Computed values

crystal, space group, theory, remark, result
NaInSnF6, No. 149, HSE06, -, lowest optical phonon at the zone centre (negative if imaginary) 48.07 cm⁻¹
Hf2In2N, No. 166, HSE06, without LO-TO splitting, top optical phonon 529 cm-1